Calculated properties

When diffusion of the pair of substitutional Mg and a vacancy on Al sites along the Σ5 (210)[001] symmetric tilt grain boundary in L12 Al3Sc is calculated with GGA-PBEsol (remark: not checked against measurements), the ΔE_seg (reference: same defect in bulk Al3Sc, negative = segregation favored) is -1.13 eV.